{"formula": "low quartz (O2Si)", "case": "B–Cu complex (B_Si–Cu_i), C1-symmetric defect with net charge 0", "xc": "PBEsol at r2SCAN's lattice", "mean distance from B to 2 O neighbours (for the defect's B) [Å]": 1.430}
{"formula": "monoclinic HfO2", "sg": "P21/c", "case": "interstitial B, charge +3, C1 symmetry", "xc": "PBEsol at r2SCAN's lattice", "remark": "the structure may be metastable in r2SCAN", "mean distance from B to 2 O neighbours (for the defect's B) [Å]": 1.451}